Calculated properties

the gas-phase reaction MgCp(vinyl) → MgCp + vinyl was studied in a collision-limit estimate on ωB97M(2)//PBE0-D3(BJ) (remark: not checked against measurements), where its log10 of an upper bound on the high-pressure rate constant in s⁻¹ (200 °C) equals -15.2, its log10 of an upper bound on the high-pressure rate constant in s⁻¹ (300 °C) equals -9.5 and its log10 of an upper bound on the high-pressure rate constant in s⁻¹ (400 °C) equals -5.4.
gaseous TaCl4 (name: tantalum tetrachloride) was studied in B2GP-PLYP-D3(BJ)//ωB97X-D3(BJ) (remark: not checked against measurements; a ground state's spin is unsure), where its adiabatic electron affinity equals 1.74 eV and its anion vertical detachment energy equals 2.20 eV.
A molybdenum interstitial defect in 2H-aluminum nitride was studied in r²SCAN with HSE06 band edges (remark: a lower state may be missing; a further charge may be stable; a charge may not be stable; the guest may have taken a host atom's site), where its highest stable charge equals 5 e.
Within HSE06, a substitutional gallium dopant in cubic diamond (carbon) (lowest-energy structure taken separately for each charge) is found to have a transition level above the valence band top at a hydrostatic volume change of -1.5% (+1/0) of 0.073 eV, a transition level above the valence band top at a hydrostatic volume change of +1.5% (+1/0) of 0.072 eV, a transition level above the valence band top at -2% biaxial strain in the (001) plane in the most favourable orientation (+1/0) of 0.008 eV, a transition level above the valence band top at -1% strain under uniaxial stress along [110] in the most favourable orientation (+1/0) of 0.009 eV and a transition level above the valence band top at +1% strain under uniaxial stress along [110] in the most favourable orientation (+1/0) of 0.036 eV.
Within BEEF-vdW on rescaled rev-vdW-DF2 geometries, a single Cu-for-Si substitution 4.5 Å deep in the Mo/Si-terminated (110) slab of tetragonal MoSi2 (remark: the same calculation in rev-vdW-DF2 missed its lab check on pure metals; run without spin, though it may be magnetic) is found to have a substitution energy (Cu taken from solid Cu, Si returned to solid Si) of 1.76 eV.
Within HSE06 ΔSCF on r²SCAN geometries, an O atom (neighbours Ga at 1.77 Å (which has 4 O), Ga at 1.94 Å (3 O), Ga at 1.95 Å (6 O); 3.23 Å from the defect) at an O vacancy (charge 0; the missing O was bonded to 3 Ga; nearest metals Ga at 1.7 Å, Ga at 1.9 Å, Ga at 3.1 Å, Ga at 3.2 Å and Ga at 3.7 Å) in amorphous Ga2O3 (a-Ga2O3) (remark: not checked against measurements; a learned potential made the glass; includes a lasting rearrangement of the glass) is found to have a core-level O 1s binding-energy shift (relative to its element's mean in the defect-free film) of -0.89 eV.
Within rev-vdW-DF2, CH4* on Si-terminated HfSi(210) (cell axes b < c < a) (remark: this method missed its lab check on binding energies) is found to have a harmonic free energy of adsorption at 10 Pa (200 °C) of 0.67 eV, a harmonic free energy of adsorption at 10 Pa (300 °C) of 0.86 eV and a harmonic free energy of adsorption at 10 Pa (400 °C) of 1.05 eV.
the reaction cyclo[CH(Si)CHCHCHCH]* → (Cp)* + Si* on Si-terminated TaSi2(10-12) was studied in harmonic transition-state theory on RPBE//rev-vdW-DF2, where its log10 of the forward rate constant in s⁻¹ (200 °C) equals 4.6, its log10 of the forward rate constant in s⁻¹ (300 °C) equals 6.3, its log10 of the forward rate constant in s⁻¹ (400 °C) equals 7.5 and its log10 of the backward rate constant in s⁻¹ (300 °C, per site at unit coverages) equals 7.1.